Computed values

According to r2SCAN, a Ga atom (neighbours O at 1.81, 1.87 and 1.89 Å; nearest metal Zn at 3.01 Å; 1.7 Å from the defect) with the most spin in its sphere at an O vacancy (charge +1; the missing O was bonded to 2 Ga and 1 Zn; nearest metals Ga at 1.7 Å, Ga at 1.8 Å, Zn at 3.3 Å, Ga at 3.9 Å and In at 3.9 Å) in amorphous InGaZnO4 of low density (5.24 g/cm³) (remark: a learned potential made the glass; this form is never the stable one in HSE06) has an integrated s spin density within the atom's PAW sphere of 0.096 electrons, an atomic p spin population (PAW sphere) of 0.102 electrons and a d-projected spin population within the atomic PAW sphere of 0.004 electrons.